Computed values

SrSnZr$_2$O$_6$ [R3], at 8 GPa by DFT-HSE06 => calculated E$_g$^dir 3.955 eV